compound & space group & method & remark & result \\
\hline
phosphorus pentasulfide & No. 2 & r2SCAN+rVV10 & - & pressure coefficient of the band gap dE_g/dP -233 meV/GPa; calculated V(dE_g/dV) 2.39 eV; calculated slope of the minimum direct gap vs. ln(V/V$_{0}$) 2.35 eV; bulk modulus (K) 10.3 GPa \\
Ga$_{11}$LaPd & No. 12 & r2SCAN & - & ρλ figure of merit along the worst transport axis 15.6 ×10⁻¹⁶ Ω m² \\
Br$_{6}$LiNaPu & No. 163 & r2SCAN+rVV10 & - & calculated minimum direct energy gap 0.89 eV; calculated band-gap energy (incl. SOC) 0.96 eV \\
Dy$_{3}$S$_{8}$Tl$_{4}$Y & No. 166 & r2SCAN+rVV10 shifted to the HSE06 gap & 4f levels left out & calculated onset–gap separation (E$_{onset}$ − E$_{gap}$) 1.23 eV; direct optical absorption onset E$_{onset}$ at 10 μm⁻¹ 3.73 eV; α$_{dir}$(589 nm) 0.00 per μm; maximum theoretical PV efficiency for a 0.5-micrometer-thick absorber (direct absorption only) 1.4 % \\
Mg2CdZnSe4 & I-42m & r2SCAN+rVV10 & - & modulus of rigidity (G) 18.7 GPa; Young modulus 50.4 GPa; Poisson coefficient 0.35; volumetric mass density 4.39 g/cm3; bulk modulus (K) 55.3 GPa; A$_{U}$ 1.1 \\
BLaPtRh$_{3}$ & No. 191 & r2SCAN & - & D(E$_{F}$) with spin-orbit interaction 0.76 per eV per atom; cohesive energy with SOC 5.87 eV/atom \\
RbTiBr3 & P-1 & r2SCAN+U+rVV10 & - & pressure coefficient of the band gap dE_g/dP -76.3 meV/GPa; calculated V(dE_g/dV) 1.43 eV; calculated slope of the minimum direct gap vs. ln(V/V$_{0}$) 1.30 eV; d(log moment)/d(log volume) 0.18; bulk modulus (K) 18.7 GPa \\
GaNi$_{2}$Y & No. 51 & r2SCAN & - & nearest-neighbour bond length d(Ni–Ga) 2.38 angstrom; Ni–Ni nearest-neighbor distance 2.48 angstrom; nearest-neighbour bond length d(Y–Ni) 2.73 angstrom \\